DFT results

a Ga vacancy near the interface of Al2O3 on Ga-terminated GaAs(001), 6.1 Å into the GaAs from interface 1, the upper cation-terminated (001) face of GaAs against Al2O3, at a site bonded to 4 As by HSE06 hybrid DFT (remark: one site in one model; a metastable level; not converged with the cell's size; a broken-symmetry spin state; this method missed its lab check) -> (-1/-2) charge transition level above the VBM of GaAs 0.26 eV, E_CBM(GaAs) − ε(-1/-2) 0.99 eV, thermodynamic charge-state transition energy (-1/-2) measured from the valence band top of amorphous Al2O3 2.99 eV, trap level (-1/-2) below EC of a-Al2O3 2.45 eV